DFT results

Pb7F12Br2 (P-6, hexagonal), Bi_Pb center (4-fold site), 1 in every 14 substituted by PBEsol (remark: doubtful: the cell's symmetry or starting geometry may have kept it from a lower structure) => energy of substitution 1.83 eV
HfRh6Sn (P4/mmm, tetragonal), Bi_Sn center, 1 in every 4 substituted by BEEF-vdW => D(E) averaged from about 0.4 eV below to about 0.4 eV above EF 0.881 states/eV per atom
Ni8Ga2Sb (C2/m, monoclinic) by r2SCAN => D(E) averaged from about 0.4 eV below to about 0.4 eV above EF 0.877 states/eV per atom
Si2AsNO (P21, monoclinic) by TM => theoretical E_gap 2.80 eV
Zr2NbCN2 (P-3m1) by PBEsol => D(E) averaged from about 0.2 eV below to about 0.2 eV above EF 0.307 states/eV per atom, polycrystalline shear modulus in the Voigt-Reuss-Hill approximation 174.2 GPa, Young's modulus E in the Hill approximation 432.4 GPa, elastic constant C11 498.1 GPa, elastic constant C12 151.2 GPa, elastic constant C13 184.6 GPa
L12 Pd3Sn (Pm-3m), Mn substituting for Sn, 1 in 8 by r2SCAN => a 3.991 Å, average distance from the dopant site to its 12 nearest neighbors 2.805 Å, volume change per atom -0.811 %
La2Al2Ge (Cmcm, orthorhombic), V_Al× center (next to 1 Al and 2 Ge), 30-atom cell, chemical potentials of the pure elements by MACE-MPA-0 (machine-learned potential) => formation energy 1.44 eV
CaFe2Al3 (Cmcm, orthorhombic) by HSE12s => D(E) averaged from about 0.4 eV below to about 0.4 eV above EF 0.306 states/eV per atom, spin polarization P close to the Fermi level -2.54 %, largest local spin magnetic moment μ_spin 2.803 μ_B
Ca5AuSi2 (Fmmm, orthorhombic), Hf_Ca center (site 2 of 3), 1 in every 20 substituted by r²SCAN+rVV10+SOC (remark: doubtful: it includes the strain energy of another functional's geometry) => energy of substitution 0.81 eV
MnAu3 (P63/mmc), (0001) surface, 9.4 Å film by HSE06 (remark: not the ground state) => theoretical E_gap 0.00 eV
ordered Cd0.75Hg0.25Te (Amm2, orthorhombic), S_Te center (next to 4 Cd), 1 in every 16 substituted by DD-RSH-CAM => theoretical widest band gap in the vicinity of the Fermi level 1.149 eV, theoretical energy gap between occupied and unoccupied states 1.149 eV [experimental value: Cd0.75Hg0.25Te (alloy, F-43m): optical gap 1.03 eV (film, electrodeposited, annealed at 300 C, optical absorption)]
stannite Cu2ZnGeS4 (I-42m, tetragonal), In_Ge center, 1 in every 5 substituted by PBEsol => energy of substitution -0.20 eV
SnNb2MoS8 (P3m1, trigonal), Sb_Nb center (site 2 of 2), 1 in every 6 substituted by r²SCAN+D3(BJ) (remark: doubtful) => total magnetic moment per cell 2.694 μ_B
PdIn2(111) (Fm-3m, cubic), slab thickness = 18.3 Å by HSE06 (remark: doubtful: it includes the strain energy of another functional's geometry) => surface energy γ 0.80 J/m²
ordered PbS0.6Se0.4(100) (C2/m, monoclinic), slab thickness = 12.2 Å by HSEsol+SOC => ionization energy 5.33 eV
CaLa5Au6(001) (Immm, orthorhombic), slab thickness = 15.7 Å by r2SCAN (remark: doubtful) => D(E) averaged from about 0.2 eV below to about 0.2 eV above EF 0.731 states/eV per atom
SrSn2Se3 (P-3m1), Cl substituting for Se (next to 6 Sn), 1 in 12 by r2SCAN => energy of substitution 0.35 eV
Ti12Al2SnPb (P3m1, trigonal) by HSE06 => cell volume per atom 17.2 Å³/atom
CsK2AsO4 (I-42m, tetragonal) by SevenNet-l3i5 (machine-learned potential) => incompressibility 31 GPa
Zr2ZnAl, (100) film, about 11 Å thick ({110} on the underlying tetragonal axes) by PBEsol => D(E) averaged from about 0.2 eV below to about 0.2 eV above EF 0.982 states/eV per atom
Sc5Co2(110) (C2/c, monoclinic), slab thickness = 10.8 Å by HSE06 => theoretical E_gap 0.00 eV
Heusler ScPd2Sn (Fm-3m) by optB88-vdW => D(E) averaged from about 0.2 eV below to about 0.2 eV above EF 0.508 states/eV per atom, mean magnitude of the group velocity on the Fermi surface 4.809 10⁵ m/s
SrHF (P4/nmm, tetragonal) by HSE06 => a 4.130 Å, unit-cell edge length c 5.837 Å, density ρ 3.591 g cm⁻³, avg. NN distance rNN 2.524 Å, shortest interatomic distance 2.516 Å
MgZn2P2 (P-3m1), (11-20) surface, 7.8 Å film by HISS => CBM depth below vacuum 3.23 eV
Ni2Cu(001) (I41/amd, tetragonal), slab thickness = 10.5 Å by EAM (force field) => surface energy γ 2.84 J/m²
Sr2ZnAsBi (P21/m, monoclinic), Zn_Bi× center, 30-atom supercell by r2SCAN (remark: doubtful: the moment doesn't fit the electron count, so bands are partly filled on this k-mesh) => total magnetic moment per cell 0.833 μ_B, largest local spin magnetic moment μ_spin 0.054 μ_B
SrSbO2Cl (Cmcm, orthorhombic) by PBEsol => ε(0) 12.2
NiSn4 (Ccce, orthorhombic) by r2SCAN => density ρ 7.780 g cm⁻³, avg. NN distance rNN 2.709 Å, a 6.274 Å, b-axis length 11.56 Å, unit-cell edge length c 6.280 Å, mean bond length at the Ni site for 8-fold coordination 2.714 Å
ScIrAl2 (Cmcm), (001) surface, 10.5 Å film by HSE06 => theoretical E_gap 0.00 eV
Al4Si (I4/m), (110) surface, 13.2 Å film by LDA => D(E) averaged from about 0.2 eV below to about 0.2 eV above EF 0.410 states/eV per atom
ordered In0.5Ga0.5P(010) (Cm, monoclinic), slab thickness = 10.0 Å by HISS => CBM depth below vacuum 4.03 eV
Ga2AlP2Sb(010) (Cm, monoclinic), slab thickness = 6.0 Å by LDA => ionization energy 5.31 eV